Simulation summary

At the PBEsol on r2SCAN geometries level, As replacing N at the I_1 fault, (0001) plane, in gallium nitride (GaN) (P6_3mc, #186) (charge 0) (remark: not checked against measurements) shows a ΔE_seg (site adjacent to the fault plane, nearest position, negative = segregation favored) of -0.048 eV. At the LAK on r2SCAN geometries level, an H atom (neighbours Zn at 1.74 Å (which has 5 O), Zn at 1.84 Å (4 O); nearest O at 2.30 and 2.35 Å) with the most spin in its sphere at interstitial H (charge 0; as H on metal; nearest metals Zn at 1.7 Å, Zn at 1.8 Å, Zn at 2.8 Å, Zn at 2.9 Å and In at 2.9 Å) in amorphous In-Zn-O with In:Zn = 1:3 (remark: a learned potential made the glass; the structure isn't a minimum in HSE06; this form is never the stable one in HSE06) shows a local s spin magnetization inside the PAW sphere of 0.196 electrons. According to RPBE//rev-vdW-DF2, the net deposition reaction WCl6 (g) + 7 SiHCl3 (g) -> WSi2 (s) + 5 SiCl4 (g) + 7 HCl (g) (remark: this method missed its lab check, putting depositions too far uphill) has an electronic energy of reaction of 1.06 eV, a Gibbs reaction energy at 200 °C, all gases at 1 bar each of -1.17 eV, a Gibbs reaction energy at 300 °C, all gases at 1 bar each of -1.60 eV and a Gibbs reaction energy at 400 °C, all gases at 1 bar each of -2.03 eV. According to rev-vdW-DF2, the band of the torsion of OH bonded to Si (mixed with the bend of OH bonded to Hf; 2 modes per cell) at the reacting site after the step Hf-O-H* + SiCl4 → Hf-O-SiCl3* + HCl (earlier: HfCl4 binds at O-H and loses Cl as HCl, then H2O replaces the grafted group's Cl with OH, releasing HCl (three times)) on α-cristobalite SiO2(101) surface with 4.9 single silanol groups per nm² (1.6 nm² cell) (remark: such values missed their lab check in r2SCAN+rVV10; the product may have lower forms) has an intensity-weighted band center in the harmonic approximation of 768 cm-1. According to scalar-relativistic r2SCAN, an isolated neutral Tc–Ag atom pair (lowest electronic state found, the interaction energy over the bare nuclei's repulsion) (remark: not checked against measurements) has a screening function φ(0.35 Å) of 0.0974, a screening function φ(0.4 Å) of 0.0763, a screening function φ(0.45 Å) of 0.0610, a screening function φ(0.5 Å) of 0.0499, a screening function φ(0.6 Å) of 0.0343 and a screening function φ(0.7 Å) of 0.0234. At the scalar-relativistic ωB97M-V level, an isolated neutral O–Ni atom pair (lowest electronic state found, relative to the separate atoms) (remark: not checked against measurements) shows a pair potential V(r) at r = 0.9 Å of 40.19 eV, a pair potential V(r) at r = 1 Å of 21.80 eV, a pair potential V(r) at r = 1.1 Å of 10.42 eV, a pair potential V(r) at r = 1.2 Å of 3.573 eV, a pair potential V(r) at r = 1.3 Å of -0.349 eV and a pair potential V(r) at r = 1.4 Å of -2.419 eV. According to LAK ΔSCF on r2SCAN geometries, an O atom (neighbours Ga at 1.95 Å (which has 5 O), Ga at 2.05 Å (5 O), In at 2.19 Å (5 O), In at 2.29 Å (6 O)) in In-Ga-Zn oxide (amorphous, 2:2:1 metal atomic ratio) (defect-free, quenched sample 7) (remark: not checked against measurements; a learned potential made the glass) has an oxygen 1s core-level binding energy minus its mean value in the film without defects of -0.14 eV. According to rev-vdW-DF2//r2SCAN+rVV10, the reaction Si-H* + PCl3 → Si-Cl* + PHCl2 on H-passivated Si(100)-2×1 with each dimer atom bonded to one H (1.18 nm² cell) (remark: r2SCAN+rVV10 missed its lab check on barriers) has an activation barrier from the adsorbed state of 1.10 eV and an E_TS relative to the separated reactants of 0.78 eV.